Calculated properties

## Co-doped (11-22)[1-100] symmetric tilt grain boundary in hcp Ru, 1.06 solutes per nm² of boundary
DFT-PBEsol results
remark: the same calculation in r2SCAN missed its lab check
E_seg at the most stable site (reference: most stable site in bulk Ru, negative = bound): -0.10 eV